Simulation summary

At the DD-r2SCAN level, C on O's site next to La on Hf's site in monoclinic HfO2 (P21/c) (in its lowest form at each charge) (remark: the supercell may bias an open shell's anisotropy; not checked against measurements) shows a dE_f/dε for biaxial strain in the (001) plane, tension positive, q = 0 of -253 meV/% and a formation energy change per unit tensile strain under [100] uniaxial stress, defect charge 0 of -68 meV/%.